Relaxed structures from a DFT study of a Ga dangling bond (backed by three N) near the interface of SiO2 on the polar faces of GaN

They can include metastable forms and reference structures, such as a clean host or a free molecule. Learned potentials proposed many of the starting structures, and made any amorphous part.

A reaction's end (FGa79H7N75O73Si33), relaxed in r2SCAN under constraints:
268
Lattice="11.4786 0 0 -0.4415 11.4701 0 0.483 -0.349 25.1699" pbc="T T T"
N 2.299 8.873 0.44
N 8.459 7.232 0.525
N 4.594 11.139 0.601
N 9.378 4.211 0.705
N 6.249 4.911 0.748
N 3.221 5.762 0.722
N 0.114 6.507 0.721
N 5.412 8.039 0.691
N 10.71 9.592 0.829
N 7.722 10.379 0.841
N 1.888 0.489 0.851
N 10.314 1.216 0.909
N 7.195 1.954 0.896
N 1.01 3.5 0.851
N 4.109 2.755 0.967
Ga 4.072 9.375 1.219
Ga 3.721 0.913 1.346
Ga 8.013 5.46 1.276
Ga 1.877 7.088 1.269
Ga 10.254 7.764 1.262
Ga 7.197 8.577 1.333
Ga 1.028 10.118 1.324
Ga 6.758 0.141 1.381
Ga 8.975 2.46 1.438
Ga 2.761 4.026 1.444
Ga 11.119 4.767 1.367
Ga 4.997 6.231 1.377
Ga 0.564 1.735 1.5
Ga 5.88 3.216 1.527
Ga 9.454 10.917 1.495
N 10.25 7.807 3.249
N 4.09 9.348 3.22
N 6.75 0.154 3.341
N 3.682 0.924 3.326
N 11.144 4.756 3.324
N 8.058 5.529 3.265
N 4.984 6.287 3.319
N 1.895 7.076 3.251
N 7.188 8.567 3.284
N 1.022 10.101 3.284
N 0.583 1.714 3.419
N 8.949 2.473 3.389
N 5.869 3.225 3.44
N 2.766 4.011 3.377
N 9.415 10.878 3.417
Ga 0.118 6.555 3.909
Ga 8.506 7.294 3.944
Ga 5.411 8.081 3.926
Ga 2.348 8.843 3.932
Ga 10.74 9.572 3.948
Ga 1.915 0.413 3.957
Ga 10.287 1.206 4.018
Ga 7.189 1.932 4.011
Ga 4.085 2.712 4.003
Ga 0.997 3.51 4.003
Ga 9.375 4.274 3.97
Ga 6.315 5.03 3.987
Ga 3.213 5.806 3.957
Ga 7.631 10.349 3.969
Ga 4.543 11.111 3.958
N 1.903 0.421 5.906
N 7.175 1.949 5.948
N 0.997 3.501 5.936
N 9.375 4.283 5.923
N 6.306 5.037 5.935
N 3.226 5.801 5.906
N 0.126 6.555 5.88
N 8.507 7.312 5.908
N 5.425 8.081 5.898
N 2.353 8.85 5.894
N 10.747 9.592 5.9
N 7.628 10.357 5.921
N 4.546 11.121 5.923
N 10.286 1.204 5.961
N 4.085 2.728 5.954
Ga 8.939 2.489 6.538
Ga 11.15 4.773 6.548
Ga 1.894 7.066 6.527
Ga 10.275 7.822 6.545
Ga 9.407 10.861 6.526
Ga 6.754 0.164 6.572
Ga 3.657 0.928 6.555
Ga 0.596 1.703 6.554
Ga 5.864 3.251 6.565
Ga 2.757 4.027 6.555
Ga 8.056 5.544 6.601
Ga 4.984 6.305 6.579
Ga 7.186 8.583 6.57
Ga 4.112 9.343 6.573
Ga 1.026 10.119 6.55
N 6.764 0.177 8.531
N 3.657 0.94 8.507
N 0.612 1.694 8.508
N 8.921 2.495 8.467
N 5.859 3.267 8.516
N 2.734 4.04 8.493
N 11.149 4.757 8.498
N 4.991 6.303 8.546
N 1.903 7.067 8.466
N 10.271 7.839 8.5
N 7.191 8.595 8.535
N 4.125 9.346 8.548
N 1.041 10.137 8.51
N 9.418 10.867 8.466
N 8.042 5.546 8.568
Ga 10.27 1.217 9.006
Ga 7.173 1.982 9.148
Ga 4.065 2.763 9.07
Ga 9.379 4.252 9.14
Ga 0.138 6.557 9.083
Ga 2.329 8.829 9.133
Ga 10.759 9.624 9.135
Ga 4.549 11.161 9.133
Ga 1.921 0.429 9.213
Ga 0.994 3.482 9.163
Ga 3.214 5.802 9.184
Ga 8.512 7.33 9.196
Ga 5.455 8.061 9.214
Ga 7.673 10.378 9.165
Ga 6.275 5.023 9.256
N 10.238 1.25 10.885
N 4.016 2.801 10.956
N 0.137 6.559 10.99
N 7.142 1.99 11.105
N 9.374 4.236 11.086
N 3.214 5.799 11.105
N 2.349 8.826 11.077
N 10.817 9.646 11.094
N 7.739 10.406 11.117
N 4.54 11.178 11.12
N 0.937 3.44 11.162
N 8.508 7.337 11.164
N 5.463 8.083 11.236
N 1.955 0.446 11.269
N 6.25 5.003 11.286
Ga 4.101 9.372 11.491
Ga 11.136 4.804 11.591
Ga 10.318 7.855 11.627
Ga 9.54 10.969 11.636
Ga 6.801 0.19 11.721
Ga 3.762 1.086 11.745
Ga 0.458 1.597 11.668
Ga 8.934 2.444 11.702
Ga 5.74 3.159 11.743
Ga 2.729 4.026 11.79
Ga 8.067 5.521 11.763
Ga 1.878 7.045 11.792
Ga 7.251 8.656 11.885
Ga 1.082 10.084 11.905
Ga 4.907 6.296 11.97
O 11.001 0.292 13.154
O 4.891 2.062 13.216
H 2.703 3.956 13.313
H 1.81 6.957 13.315
F 10.73 7.923 13.367
O 6.673 -0.099 13.471
O 9.029 1.975 13.459
O 8.425 5.351 13.521
O 11.118 5.361 13.479
H 0.016 6.269 13.535
O 1.585 9.806 13.616
O 7.317 8.941 13.681
O 4.788 6.319 13.802
Si 9.888 0.864 14.258
Si 9.717 5.327 14.429
Si 7.074 10.37 14.406
O 8.533 11.071 14.728
Si 4.957 2.417 14.826
O 6.107 3.587 14.918
O 3.194 8.059 14.943
Si 2.421 9.485 14.937
O 3.588 10.621 14.976
Si 3.936 6.636 15.141
O 9.894 3.964 15.223
O 3.491 2.92 15.304
O 2.781 5.48 15.352
O 9.823 6.582 15.437
O 10.678 1.512 15.519
O 0.924 3.501 15.75
O 6.137 10.266 15.74
O 5.399 1.199 15.78
Si 2.464 4.002 15.94
Si 4.753 11.072 16.007
Si 10.885 3.024 16.075
O 7.486 5.698 16.07
Si 6.821 4.201 16.245
O 1.529 9.55 16.273
O 4.823 6.714 16.543
Si 8.636 6.8 16.508
O 8.283 8.384 16.648
O 7.867 3.134 16.85
O 10.509 9.847 16.886
O 5.636 4.377 17.339
O 2.66 4.047 17.52
Si 0.516 9.57 17.504
Si 9.039 9.554 17.505
O 4.225 10.768 17.504
O 10.362 3.121 17.622
O 8.094 10.856 17.723
Si 5.29 5.873 17.876
O 9.164 6.362 17.969
Si 8.812 3.06 18.174
O 0.553 8.151 18.314
O 0.949 10.776 18.518
O 6.629 6.347 18.715
Si 2.754 4.82 18.917
O 4.072 5.772 18.928
Si 4.852 -0.228 19.041
Si 7.99 0.183 19.049
O 8.56 1.688 18.963
O 9.386 9.082 19.024
Si 8.149 5.874 19.136
O 6.402 0.177 19.186
O 8.368 4.262 19.184
O 1.46 5.759 19.155
O 3.988 1.124 19.293
Si 0.998 7.247 19.589
O 2.876 3.618 19.968
O 3.981 10.003 20.016
Si 1.184 -0.185 20.052
O 1.648 1.345 20.313
Si 3.119 2.063 20.301
O 2.272 7.964 20.276
Si 9.445 10.011 20.361
O 8.113 10.914 20.383
O 10.666 11.069 20.418
O 8.596 6.548 20.529
O 11.241 7.038 20.641
Si 2.84 9.321 20.954
O 1.619 10.377 21.055
Si 9.8 7.294 21.323
O 9.56 8.887 21.496
O 3.962 2.186 21.671
O 5.351 0.039 22.332
O 3.241 8.921 22.482
Si 4.842 1.479 22.808
O 9.695 6.731 22.866
O 5.747 8.966 23.401
O 4.918 4.469 23.517
O 11.082 4.577 23.548
O 1.107 7.666 23.52
O 6.059 2.244 23.568
O 9.774 2.235 23.625
O 8.368 4.419 23.631
O 2.33 5.068 23.563
O 1.127 1.208 23.731
O 6.99 6.574 23.663
O 7.794 -0.236 23.799
O 4.294 6.916 23.802
O 8.342 8.647 23.821
Si 2.28 8.714 23.791
Ga 5.608 10.705 23.776
O 9.921 10.667 23.821
Ga 0.757 5.911 23.93
O 1.645 10.219 23.874
O 3.708 1.045 23.956
Si 9.795 3.776 24.049
Ga 6.609 4.013 23.967
Si 8.543 7.063 23.955
Ga 10.862 0.908 24.104
Si 3.781 5.395 24.095
Si 5.748 7.57 24.089
Si 8.455 10.182 24.239
Si 2.316 0.297 24.261
H 7.65 1.575 25.039
H 1.503 3.102 24.997
H 11.138 9.36 24.982
H 4.667 2.436 25.122

A reaction's end (FGa79H7N75O73Si33), relaxed in r2SCAN:
268
Lattice="11.4786 0 0 -0.4415 11.4701 0 0.483 -0.349 25.1699" pbc="T T T"
N 2.296 8.88 0.438
N 8.456 7.239 0.522
N 4.59 11.145 0.599
N 9.375 4.218 0.702
N 6.245 4.918 0.746
N 3.218 5.768 0.721
N 0.111 6.514 0.718
N 5.409 8.046 0.689
N 1.885 0.496 0.849
N 1.006 3.507 0.85
N 10.706 9.598 0.827
N 7.718 10.386 0.838
N 10.31 1.223 0.906
N 7.192 1.961 0.893
N 4.105 2.761 0.965
Ga 4.068 9.381 1.218
Ga 3.718 0.92 1.344
Ga 8.009 5.467 1.274
Ga 1.873 7.095 1.267
Ga 10.25 7.771 1.259
Ga 7.193 8.583 1.331
Ga 1.025 10.125 1.322
Ga 6.755 0.148 1.379
Ga 8.971 2.467 1.435
Ga 2.758 4.033 1.443
Ga 11.116 4.774 1.365
Ga 4.993 6.237 1.376
Ga 0.56 1.742 1.498
Ga 5.876 3.222 1.525
Ga 9.45 10.924 1.492
N 1.891 7.083 3.249
N 10.246 7.814 3.247
N 4.085 9.355 3.219
N 6.746 0.161 3.339
N 3.678 0.931 3.325
N 11.141 4.763 3.322
N 8.053 5.535 3.262
N 4.979 6.294 3.317
N 7.183 8.574 3.281
N 1.018 10.108 3.282
N 0.58 1.721 3.417
N 8.944 2.479 3.386
N 5.864 3.232 3.438
N 2.762 4.018 3.376
N 9.411 10.885 3.414
Ga 0.114 6.561 3.907
Ga 8.502 7.301 3.941
Ga 5.406 8.087 3.925
Ga 2.344 8.849 3.931
Ga 10.736 9.579 3.945
Ga 1.911 0.419 3.955
Ga 10.283 1.212 4.015
Ga 7.185 1.939 4.009
Ga 4.081 2.719 4.002
Ga 0.993 3.517 4.002
Ga 9.371 4.281 3.967
Ga 6.31 5.037 3.985
Ga 3.209 5.813 3.957
Ga 7.627 10.356 3.965
Ga 4.539 11.118 3.957
N 1.899 0.426 5.905
N 7.17 1.956 5.946
N 0.992 3.507 5.935
N 9.37 4.289 5.92
N 6.3 5.044 5.933
N 3.22 5.809 5.907
N 0.121 6.562 5.878
N 8.501 7.319 5.904
N 5.418 8.087 5.897
N 2.347 8.855 5.894
N 10.743 9.599 5.897
N 7.623 10.365 5.917
N 4.541 11.127 5.922
N 10.281 1.21 5.957
N 4.08 2.735 5.953
Ga 8.935 2.495 6.535
Ga 11.145 4.78 6.546
Ga 1.889 7.073 6.529
Ga 10.27 7.829 6.54
Ga 9.402 10.867 6.524
Ga 6.749 0.17 6.57
Ga 3.652 0.934 6.554
Ga 0.591 1.709 6.551
Ga 5.859 3.258 6.563
Ga 2.752 4.034 6.554
Ga 8.051 5.551 6.596
Ga 4.979 6.311 6.58
Ga 7.179 8.59 6.566
Ga 4.106 9.349 6.573
Ga 1.021 10.124 6.551
N 6.758 0.183 8.529
N 3.652 0.947 8.506
N 0.606 1.699 8.504
N 8.917 2.501 8.463
N 5.854 3.274 8.515
N 2.73 4.048 8.492
N 11.144 4.765 8.496
N 4.984 6.308 8.55
N 1.894 7.073 8.471
N 10.263 7.847 8.492
N 7.181 8.604 8.528
N 1.036 10.142 8.511
N 9.413 10.872 8.464
N 8.037 5.551 8.561
N 4.117 9.352 8.55
Ga 10.265 1.222 9.003
Ga 7.169 1.988 9.145
Ga 4.061 2.77 9.067
Ga 9.373 4.258 9.136
Ga 0.124 6.567 9.083
Ga 2.322 8.835 9.138
Ga 10.753 9.629 9.137
Ga 4.544 11.167 9.132
Ga 1.916 0.436 9.212
Ga 0.989 3.486 9.157
Ga 3.207 5.808 9.186
Ga 8.503 7.339 9.186
Ga 5.449 8.067 9.213
Ga 7.668 10.384 9.163
Ga 6.275 5.029 9.256
N 10.233 1.254 10.882
N 4.013 2.81 10.953
N 0.116 6.571 10.992
N 7.138 1.996 11.1
N 9.37 4.24 11.082
N 3.204 5.807 11.115
N 8.49 7.346 11.14
N 2.344 8.828 11.091
N 10.813 9.649 11.092
N 7.734 10.413 11.115
N 4.535 11.183 11.12
N 0.934 3.442 11.151
N 5.456 8.087 11.233
N 1.952 0.452 11.269
N 6.254 5.01 11.293
Ga 4.099 9.377 11.494
Ga 11.132 4.806 11.581
Ga 10.295 7.858 11.645
Ga 9.537 10.972 11.636
Ga 6.798 0.197 11.719
Ga 3.759 1.093 11.741
Ga 0.451 1.602 11.668
Ga 8.93 2.449 11.697
Ga 5.74 3.166 11.742
Ga 2.721 4.026 11.786
Ga 8.075 5.537 11.762
Ga 1.861 7.047 11.779
Ga 7.248 8.661 11.882
Ga 1.071 10.093 11.906
Ga 4.908 6.301 11.967
O 11 0.31 13.151
O 4.892 2.076 13.211
H 2.681 3.96 13.311
H 1.674 6.926 13.312
F 10.492 7.984 13.4
O 6.669 -0.075 13.472
O 9.021 1.986 13.456
O 11.207 5.313 13.477
O 8.528 5.435 13.502
H 0.394 6.033 13.599
O 1.552 9.803 13.623
O 7.28 8.951 13.675
O 4.782 6.304 13.797
Si 9.882 0.877 14.254
Si 9.807 5.377 14.425
Si 7.065 10.383 14.401
O 8.531 11.076 14.714
Si 4.969 2.436 14.819
O 6.13 3.597 14.899
O 3.191 8.064 14.895
Si 2.416 9.49 14.928
O 3.582 10.628 14.963
Si 3.931 6.643 15.131
O 9.909 3.994 15.213
O 3.507 2.951 15.296
O 2.762 5.5 15.349
O 10.667 1.528 15.515
O 9.907 6.586 15.485
O 0.93 3.502 15.748
O 6.131 10.283 15.738
O 5.392 1.213 15.774
Si 2.466 4.014 15.938
O 7.521 5.715 16.049
Si 4.744 11.085 15.998
Si 10.883 3.04 16.067
Si 6.845 4.222 16.222
O 1.549 9.537 16.28
O 4.815 6.732 16.532
Si 8.676 6.804 16.507
O 8.311 8.387 16.633
O 7.877 3.146 16.837
O 10.527 9.863 16.883
O 5.652 4.402 17.308
O 2.667 4.059 17.516
Si 0.528 9.574 17.505
Si 9.055 9.562 17.494
O 4.212 10.781 17.494
O 10.364 3.137 17.617
O 8.105 10.861 17.709
Si 5.296 5.889 17.86
O 9.174 6.371 17.98
Si 8.814 3.071 18.165
O 0.554 8.156 18.317
O 0.965 10.78 18.518
O 6.632 6.362 18.701
O 8.558 1.695 18.949
Si 2.763 4.829 18.914
O 4.082 5.779 18.918
Si 4.854 -0.223 19.032
Si 7.996 0.187 19.034
O 9.395 9.09 19.015
Si 8.148 5.882 19.134
O 6.407 0.173 19.168
O 8.361 4.269 19.177
O 1.469 5.767 19.157
O 3.998 1.133 19.294
Si 0.999 7.252 19.592
Si 1.191 -0.176 20.048
O 2.888 3.627 19.963
O 3.982 10.008 20.009
O 1.652 1.356 20.305
Si 3.125 2.072 20.298
O 2.27 7.974 20.28
Si 9.451 10.018 20.352
O 8.119 10.923 20.37
O 10.673 11.074 20.411
O 8.59 6.553 20.53
O 11.239 7.039 20.64
Si 2.842 9.331 20.953
O 1.626 10.392 21.057
Si 9.798 7.3 21.32
O 9.561 8.894 21.488
O 3.96 2.194 21.672
O 5.349 0.046 22.329
O 3.243 8.932 22.482
Si 4.84 1.485 22.807
O 9.693 6.739 22.864
O 5.745 8.973 23.399
O 4.915 4.475 23.515
O 11.079 4.584 23.545
O 1.107 7.672 23.515
O 6.057 2.25 23.568
O 9.772 2.242 23.623
O 8.365 4.426 23.629
O 2.327 5.073 23.561
O 1.125 1.215 23.728
O 6.987 6.581 23.662
O 7.791 -0.229 23.797
O 4.291 6.923 23.8
Si 2.279 8.721 23.789
O 8.341 8.655 23.817
Ga 5.606 10.711 23.775
O 9.918 10.675 23.818
Ga 0.755 5.918 23.927
O 1.641 10.224 23.874
O 3.706 1.049 23.955
Si 9.792 3.783 24.047
Ga 6.606 4.02 23.966
Si 8.541 7.071 23.952
Ga 10.86 0.915 24.102
Si 3.778 5.402 24.093
Si 5.745 7.576 24.088
Si 8.452 10.19 24.235
Si 2.313 0.302 24.259
H 7.646 1.582 25.037
H 1.5 3.109 24.995
H 11.135 9.367 24.979
H 4.663 2.443 25.12
